When a sheet of S2 Se4 Zr3 is calculated with DFT (PBEsol) (remark: doubtful: the cell and its end members may not have kept one structure), the energy of mixing from ZrSe2 and ZrS2 as such sheets is -0.293 meV/atom.